DFT results

## PtSiGe [P42/mmc]
MACE-MPA-0 (machine-learned potential) results
total energy with respect to the P4/nmm-ordered phase: 64.52 meV/atom